Simulation summary

When Al<sub>4</sub>HfO<sub>10</sub>Zr (Amm2, No. 38) is calculated with GGA-PBEsol (remark: doubtful: the cell and its end members may not have kept one structure), the mixing energy relative to Al<sub>2</sub>ZrO<sub>5</sub> and Al<sub>2</sub>HfO<sub>5</sub> in the Cmcm structure is 0.120 meV/atom.